First-principles data

At the r2SCAN level, the (1 0 0) face of Pu$_{2}$Ni$_{2}$Sn in P4/mbm, tetragonal (7.0 Å slab) (remark: not the ground state; doubtful: it includes the strain energy of another functional's geometry) shows a surface energy σ of 1.14 J m-2. According to r2SCAN+SOC, silver on the platinum site (site 2 of 3) in Ca$_{2}$Pt$_{4}$ZnSi$_{3}$ in P-4m2, tetragonal (1/16 substitution) has a N(E) within ~0.4 eV of E$_{F}$ of 0.463 states/eV per atom.